Simulation summary

Q: What does DFT (PBEsol) give for a (100) film of TaW (about 8 Å thick)?
A: The density of states within about 0.2 eV of the Fermi level is 0.987 states/eV per atom.

Q: What does DFT (PBE) give for an ordered W0.5Mo0.5Ge0.5Si1.5(010) slab (Amm2) (9.1 Å film)?
A: The density of states within about 0.2 eV of the Fermi level is 0.532 states/eV per atom.

Q: What does DFT (PBE) give for an AuZn(11-20) slab (P63/mmc) (8.1 Å film)?
A: The density of states within about 0.2 eV of the Fermi level is 0.265 states/eV per atom.

Q: What does DFT-LDA give for an ordered PtSSe0.5Te0.5(010) slab (Cm) (7.5 Å film)?
A: The density of states within about 0.2 eV of the Fermi level is 0.569 states/eV per atom.

Q: What does DFT-LDA give for a BaFe2S3(110) slab (Cmcm) (19.8 Å film) (remark: doubtful)?
A: The density of states within about 0.2 eV of the Fermi level is 0.608 states/eV per atom.

Task: estimate the revPBE result for a slab cut parallel to the (0001) plane of Ga13C2 (about 12 Å thick, with Sn for the outermost Ga).
Answer: density of states within about 0.2 eV of the Fermi level 0.468 states/eV per atom

Q: What does DFT-LDA give for a Ti3MoCN(010) slab (Imm2) (8.4 Å film)?
A: The density of states within about 0.2 eV of the Fermi level is 0.852 states/eV per atom.

Task: estimate the DFT (PBE) result for an ordered Zr0.5Ti0.5Si2(010) slab (P21/m) (7.3 Å film).
Answer: density of states within about 0.2 eV of the Fermi level 0.447 states/eV per atom

Q: What does r2SCAN meta-GGA give for a slab cut parallel to the (100) plane of GaSb (about 11 Å thick, with As for the outermost Sb)?
A: The density of states within about 0.2 eV of the Fermi level is 0.405 states/eV per atom.

Q: What does DFT (PBEsol) give for a NaBi(110) slab (P4/mmm) (12.0 Å film)?
A: The density of states within about 0.2 eV of the Fermi level is 0.549 states/eV per atom.

Task: estimate the revPBE result for an ordered Zr0.5Ti0.5N(100) slab (Pmmn) (6.2 Å film).
Answer: density of states within about 0.2 eV of the Fermi level 0.463 states/eV per atom

Task: estimate the DFT (PBE) result for a Li2CuO2(010) slab (Immm) (7.4 Å film).
Answer: density of states within about 0.2 eV of the Fermi level 0.658 states/eV per atom

Task: estimate the BLYP result for a MoN(10-10) slab (P63/mmc) (9.8 Å film).
Answer: density of states within about 0.2 eV of the Fermi level 0.513 states/eV per atom

Task: estimate the DFT-LDA result for a slab cut parallel to the (111) plane of CeAl3 (about 10 Å thick, with Y for the outermost Ce).
Answer: density of states within about 0.2 eV of the Fermi level 1.033 states/eV per atom

Task: estimate the r2SCAN meta-GGA result for Sb2Te3 (Immm).
Answer: density of states within about 0.2 eV of the Fermi level 0.624 states/eV per atom

Task: estimate the DFT (PBE) result for a slab cut parallel to the (11-20) plane of NbN (about 9 Å thick).
Answer: density of states within about 0.2 eV of the Fermi level 0.556 states/eV per atom

Q: What does DFT (PBE) give for rock-salt NbC?
A: The density of states within about 0.2 eV of the Fermi level is 0.361 states/eV per atom and the mean Fermi velocity is 8.155 10⁵ m/s.

Task: estimate the DFT (PBEsol) result for the (001) surface of rock-salt TiN (Fm-3m) (10.5 Å film).
Answer: density of states within about 0.2 eV of the Fermi level 0.414 states/eV per atom

Task: estimate the optB88-vdW result for a Ta(110) slab (Im-3m) (18.5 Å film).
Answer: density of states within about 0.2 eV of the Fermi level 1.281 states/eV per atom

Q: What does r2SCAN meta-GGA give for an α-ZrSi(100) slab (Pnma) (13.9 Å film)?
A: The density of states within about 0.2 eV of the Fermi level is 0.481 states/eV per atom.

Task: estimate the DFT (PBE) result for a hexagonal Mn3Ga(0001) slab (P63/mmc) (4.2 Å film) (remark: doubtful: the cells may be in different spin or electronic states, so their differences needn't come from the stated change).
Answer: density of states within about 0.2 eV of the Fermi level 1.500 states/eV per atom

Task: estimate the DFT (PBEsol) result for a free-standing 2D crystal of 3R-NbSe2 (2 layers).
Answer: density of states within about 0.2 eV of the Fermi level 0.867 states/eV per atom

Q: What does DFT (PBEsol) give for a ScVSiGe(010) slab (Pmc21) (5.1 Å film)?
A: The density of states within about 0.2 eV of the Fermi level is 1.204 states/eV per atom.

Task: estimate the DFT (PBEsol) result for a Nb3CN2(001) slab (Immm) (4.7 Å film).
Answer: density of states within about 0.2 eV of the Fermi level 0.528 states/eV per atom